At the ωB97X level, triclinic Hg4Mg2Se3S3 (space group #1) (remark: doubtful: it includes the strain energy of another functional's geometry) shows an excess enthalpy over a mechanical mixture of Cmc21 MgHg2S3 and Cmc21 MgHg2Se3 of -5.682 meV/atom.